Calculations on thermal ALD of Mo on Mo(110) using CpMo(CO)2(η3-C3H5) followed by N2H4 (doses: 10 Pa for 2 s then 100 Pa for 10 s, with 5 s purges) with a mean-field microkinetic model on optB88-vdW//rev-vdW-DF2 (worse than guessing on published processes) (remark: this model missed its lab check; the precursor already loosens a ligand as it lands; the model has no sink for the precursor's carbon, so any that stays limits growth; saturation is unsure, as dense layers rebuild the surface; no growth of Mo, with solid C favoured; that may be false, as this functional puts deposition too far uphill) yield a net growth per cycle (GPC) of Mo at 200 °C of 0.00 atoms/nm² and a net growth per cycle (GPC) of Mo at 300 °C of 0.00 atoms/nm².